DFT results

| formula | case | theory | remark | result |
|---|---|---|---|---|
| the gas-phase reaction SiBr(OMe)3 → SiBr(OMe)2 + OMe | - | CCSD(T)//PBE0-D3(BJ) | not checked against measurements | bond dissociation enthalpy, ΔH_298 513.3 kJ mol⁻¹ |
| gas-phase reaction SnH2F2 → SnH2F + F | - | r2SCAN-D4//PBE0-D3(BJ) | - | bond dissociation enthalpy, ΔH_298 487.9 kJ mol⁻¹ |
| gas-phase reaction GaH2(NHtBu) → GaH2 + NHtBu | - | r2SCAN-D4//PBE0-D3(BJ) | not checked against measurements | bond dissociation enthalpy, ΔH_298 345.3 kJ mol⁻¹ |
| gas-phase reaction SiF3(OMe) → SiF2(OMe) + F | - | CCSD(T)//PBE0-D3(BJ) | - | bond dissociation enthalpy, ΔH_298 688.0 kJ mol⁻¹ |
| the gas-phase reaction VCl3I → VCl3 + I | - | r2SCAN-D4//PBE0-D3(BJ) | - | bond dissociation enthalpy, ΔH_298 198.7 kJ mol⁻¹ |
| the gas-phase reaction ZrCl3 → ZrCl2 + Cl | - | r2SCAN-D4//PBE0-D3(BJ) | not checked against measurements; a ground state's spin is unsure | bond dissociation enthalpy, ΔH_298 513.8 kJ mol⁻¹ |
| gas-phase reaction RhCp(CO)(OH2) → RhCp(CO) + H2O | - | ωB97M-V//PBE0-D3(BJ) | not checked against measurements; a ground state's spin is unsure | bond dissociation enthalpy, ΔH_298 71.2 kJ mol⁻¹; Gibbs free energy of reaction at 298 K and 1 bar 31 kJ mol⁻¹; Gibbs free energy of reaction at 500 K and 1 bar 3 kJ mol⁻¹; Gibbs free energy of reaction at 700 K and 1 bar -24 kJ mol⁻¹ |
| gas-phase reaction BH2(NEt2) → BH(NEt2) + H | - | CCSD(T)//PBE0-D3(BJ) | not checked against measurements | bond dissociation enthalpy, ΔH_298 443.6 kJ mol⁻¹ |
| gas-phase reaction SeMe(tBu) → SeMe + tBu | - | ωB97M(2)//PBE0-D3(BJ) | - | bond dissociation enthalpy, ΔH_298 254.9 kJ mol⁻¹ |
| the gas-phase reaction Mo(O)Et4 → Mo(O)Et3 + Et | - | PBE0-D3(BJ) | - | bond dissociation enthalpy, ΔH_298 127.4 kJ mol⁻¹; reaction entropy ΔS<sub>r</sub> (298 K, 1 bar) 229 J/(mol K) |
| gas-phase reaction GaMe2(nBu) → GaMe2 + nBu | - | ωB97M(2)//PBE0-D3(BJ) | not checked against measurements | bond dissociation enthalpy, ΔH_298 306.9 kJ mol⁻¹ |
| gas-phase reaction MnI → Mn + I | - | ωB97M-V//PBE0-D3(BJ) | - | bond dissociation enthalpy, ΔH_298 189.2 kJ mol⁻¹; Gibbs free energy of reaction at 298 K and 1 bar 165 kJ mol⁻¹; Gibbs free energy of reaction at 500 K and 1 bar 148 kJ mol⁻¹; Gibbs free energy of reaction at 700 K and 1 bar 131 kJ mol⁻¹ |
| gas-phase reaction SiF3(NSi2H6) → SiF3 + NSi2H6 | NSi2H6: disilylamido | CCSD(T)//PBE0-D3(BJ) | not checked against measurements | bond dissociation enthalpy, ΔH_298 525.5 kJ mol⁻¹ |
| gas-phase reaction PdI2 → PdI + I | - | CCSD(T)//PBE0-D3(BJ) | not checked against measurements | bond dissociation enthalpy, ΔH_298 182.5 kJ mol⁻¹ |
| the gas-phase reaction P(iPr)Cl2 → PCl2 + iPr | - | ωB97M(2)//PBE0-D3(BJ) | - | bond dissociation enthalpy, ΔH_298 287.2 kJ mol⁻¹ |
| gas-phase reaction MoO2Cl2 → MoOCl2 + O | - | ωB97M(2)//PBE0-D3(BJ) | not checked against measurements | bond dissociation enthalpy, ΔH_298 609.4 kJ mol⁻¹ |